Formula; Space group; Method; Result
Ca2Li8As3P; Pm; PET-OMat-S (machine-learned potential); "arithmetic mean of the Voigt and Reuss shear moduli 34.63 GPa; aggregate Young's modulus Y (VRH) 80.72 GPa; largest normal-mode wavenumber at the simulation cell's Brillouin-zone center 470.6 cm-1; mixing energy relative to CaLi4P2 and CaLi4As2 in the R-3m structure 1.980 meV/atom; νH 0.166; isotropic aggregate VP 5.742 km s⁻¹"
Y5Ru4Ga; P4/mmm; DFT-PBEsol; "arithmetic mean of the Voigt and Reuss shear moduli 48.03 GPa; aggregate Young's modulus Y (VRH) 125.7 GPa; elastic stiffness coefficient c11 197.7 GPa; elastic stiffness coefficient c12 69.44 GPa; elastic stiffness coefficient c13 72.71 GPa; elastic stiffness coefficient c33 160.1 GPa"
PdPtPTe3; C2/m; MACE-MPA-0 (machine-learned potential); "arithmetic mean of the Voigt and Reuss shear moduli 19.79 GPa; aggregate Young's modulus Y (VRH) 51.25 GPa; largest normal-mode wavenumber at the simulation cell's Brillouin-zone center 250.1 cm-1; mixing energy relative to Pd2PTe3 and Pt2PTe3 in the P-3m1 structure 2.133 meV/atom; νH 0.295; isotropic aggregate VP 2.898 km s⁻¹"
Ni8CuRhAl10; I4/mmm; MACE-MPA-0 (machine-learned potential); "arithmetic mean of the Voigt and Reuss shear moduli 67.33 GPa; aggregate Young's modulus Y (VRH) 178.5 GPa; largest normal-mode wavenumber at the simulation cell's Brillouin-zone center 339.9 cm-1; mixing energy relative to Ni4RhAl5 and Ni4CuAl5 in the P4/mmm structure -4.208 meV/atom; νH 0.326; isotropic aggregate VP 6.520 km s⁻¹"
Ti7C2N5; R-3m; GFN1-xTB (tight binding); "arithmetic mean of the Voigt and Reuss shear moduli 110.7 GPa; aggregate Young's modulus Y (VRH) 288.2 GPa; elastic stiffness coefficient c11 394.9 GPa; elastic stiffness coefficient c12 167.1 GPa; elastic stiffness coefficient c13 164.3 GPa; elastic stiffness coefficient c33 395.6 GPa"
K2NH5; Cm; DFT-PBEsol; "arithmetic mean of the Voigt and Reuss shear moduli 5.30 GPa; aggregate Young's modulus Y (VRH) 13.98 GPa; largest normal-mode wavenumber at the simulation cell's Brillouin-zone center 3124 cm-1; νH 0.318; isotropic aggregate VP 3.870 km s⁻¹; S-wave velocity of the polycrystalline material 1.998 km s⁻¹"
Ca2LaYAg2Te6; C2/m; MACE-MPA-0 (machine-learned potential); "arithmetic mean of the Voigt and Reuss shear moduli 15.17 GPa; aggregate Young's modulus Y (VRH) 39.61 GPa; largest normal-mode wavenumber at the simulation cell's Brillouin-zone center 150.4 cm-1; mixing energy relative to CaLaAgTe3 and CaYAgTe3 in the Cmcm structure 1.073 meV/atom; νH 0.306; isotropic aggregate VP 3.064 km s⁻¹"
Sn3S4Se2; R3; MACE-MPA-0+D3(BJ) (machine-learned potential); "arithmetic mean of the Voigt and Reuss shear moduli 22.58 GPa; aggregate Young's modulus Y (VRH) 56.00 GPa; elastic stiffness coefficient c11 122.4 GPa; elastic stiffness coefficient c12 41.78 GPa; elastic stiffness coefficient c13 9.92 GPa; elastic stiffness coefficient c33 32.81 GPa"
CaYAuAg; F-43m; PET-OMat-S (machine-learned potential); "arithmetic mean of the Voigt and Reuss shear moduli 22.62 GPa; aggregate Young's modulus Y (VRH) 60.02 GPa; elastic stiffness coefficient c11 78.88 GPa; elastic stiffness coefficient c12 47.20 GPa; elastic stiffness coefficient c44 28.72 GPa; νH 0.327"
BeCdZn2S4; Cm; DFT-PBEsol; "arithmetic mean of the Voigt and Reuss shear moduli 30.38 GPa; aggregate Young's modulus Y (VRH) 80.35 GPa; νH 0.322"
IrGa4Al; I4/mcm; PET-OMat-S (machine-learned potential); "arithmetic mean of the Voigt and Reuss shear moduli 43.35 GPa; aggregate Young's modulus Y (VRH) 113.6 GPa; elastic stiffness coefficient c11 176.4 GPa; elastic stiffness coefficient c12 38.85 GPa; elastic stiffness coefficient c13 63.93 GPa; elastic stiffness coefficient c33 223.6 GPa"
W4Mo3; C2/m; EAM (force field); "arithmetic mean of the Voigt and Reuss shear moduli 142.7 GPa; aggregate Young's modulus Y (VRH) 368.2 GPa; νH 0.290; isotropic aggregate VP 5.617 km s⁻¹; S-wave velocity of the polycrystalline material 3.054 km s⁻¹; Debye characteristic temperature from elastic data 403.7 K"
Lu5ScIrO12; P1; MACE-MPA-0+D3(BJ) (machine-learned potential); "arithmetic mean of the Voigt and Reuss shear moduli 67.82 GPa; aggregate Young's modulus Y (VRH) 178.1 GPa; largest normal-mode wavenumber at the simulation cell's Brillouin-zone center 655.8 cm-1; mixing energy relative to Sc6IrO12 and Lu6IrO12 in the R-3 structure 2.865 meV/atom; νH 0.313; isotropic aggregate VP 5.213 km s⁻¹"
BaGe2Sb2; C2/m; DFT-PBEsol; "arithmetic mean of the Voigt and Reuss shear moduli 26.56 GPa; aggregate Young's modulus Y (VRH) 66.54 GPa; νH 0.253; isotropic aggregate VP 3.655 km s⁻¹; S-wave velocity of the polycrystalline material 2.103 km s⁻¹; Debye characteristic temperature from elastic data 226.1 K"
Mg3Se2Te; Cc; PET-OMat-S (machine-learned potential); "arithmetic mean of the Voigt and Reuss shear moduli 13.86 GPa; aggregate Young's modulus Y (VRH) 37.23 GPa; νH 0.343; isotropic aggregate VP 4.137 km s⁻¹; S-wave velocity of the polycrystalline material 2.023 km s⁻¹; Debye characteristic temperature from elastic data 219.5 K"
Ca5InGa2; I4/mcm; PET-MAD-S 1.6 (machine-learned potential); "arithmetic mean of the Voigt and Reuss shear moduli 16.27 GPa; aggregate Young's modulus Y (VRH) 41.38 GPa; elastic stiffness coefficient c11 45.87 GPa; elastic stiffness coefficient c12 23.16 GPa; elastic stiffness coefficient c13 23.86 GPa; elastic stiffness coefficient c33 39.07 GPa"
Y2Fe2CSi2; C2/m; PET-OMat-S (machine-learned potential); "arithmetic mean of the Voigt and Reuss shear moduli 81.22 GPa; aggregate Young's modulus Y (VRH) 200.8 GPa; νH 0.236; isotropic aggregate VP 6.532 km s⁻¹; S-wave velocity of the polycrystalline material 3.838 km s⁻¹; Debye characteristic temperature from elastic data 509.2 K"
NaAgGa2Te4; I-4; DFT (r2SCAN); "arithmetic mean of the Voigt and Reuss shear moduli 9.77 GPa; aggregate Young's modulus Y (VRH) 26.88 GPa; largest normal-mode wavenumber at the simulation cell's Brillouin-zone center 208.5 cm-1; νH 0.376; isotropic aggregate VP 3.126 km s⁻¹; S-wave velocity of the polycrystalline material 1.395 km s⁻¹"
InGa3Se4Te2; Cm; PET-OMat-S (machine-learned potential); "arithmetic mean of the Voigt and Reuss shear moduli 14.33 GPa; aggregate Young's modulus Y (VRH) 34.91 GPa; νH 0.218"
WNi2Co; Ama2; MACE-MPA-0 (machine-learned potential); "arithmetic mean of the Voigt and Reuss shear moduli 114.1 GPa; aggregate Young's modulus Y (VRH) 297.2 GPa; largest normal-mode wavenumber at the simulation cell's Brillouin-zone center 253.7 cm-1; νH 0.302; isotropic aggregate VP 5.636 km s⁻¹; S-wave velocity of the polycrystalline material 3.000 km s⁻¹"
Hf4GeSi; P4/mcc; DFT-PBEsol; "arithmetic mean of the Voigt and Reuss shear moduli 101.2 GPa; aggregate Young's modulus Y (VRH) 246.4 GPa; elastic stiffness coefficient c11 259.2 GPa; elastic stiffness coefficient c12 93.04 GPa; elastic stiffness coefficient c13 80.55 GPa; elastic stiffness coefficient c33 281.3 GPa"
Ca2Sn2TeSeO12; C2; MACE-MPA-0 (machine-learned potential); "arithmetic mean of the Voigt and Reuss shear moduli 47.33 GPa; aggregate Young's modulus Y (VRH) 122.2 GPa; largest normal-mode wavenumber at the simulation cell's Brillouin-zone center 656.1 cm-1; mixing energy relative to CaSnTeO6 and CaSnSeO6 in the P312 structure 1.101 meV/atom; νH 0.291; isotropic aggregate VP 5.752 km s⁻¹"
YScInAl; F-43m; MACE-MPA-0 (machine-learned potential); "arithmetic mean of the Voigt and Reuss shear moduli 22.85 GPa; aggregate Young's modulus Y (VRH) 61.04 GPa; elastic stiffness coefficient c11 72.58 GPa; elastic stiffness coefficient c12 56.77 GPa; elastic stiffness coefficient c44 44.83 GPa; νH 0.336"
Ta4Co3Ru5Al4; P-43m; PET-OMat-S (machine-learned potential); "arithmetic mean of the Voigt and Reuss shear moduli 94.94 GPa; aggregate Young's modulus Y (VRH) 248.2 GPa; largest normal-mode wavenumber at the simulation cell's Brillouin-zone center 349.6 cm-1; mixing energy relative to TaCo2Al and TaRu2Al in the Fm-3m structure 45.56 meV/atom; νH 0.307; isotropic aggregate VP 5.571 km s⁻¹"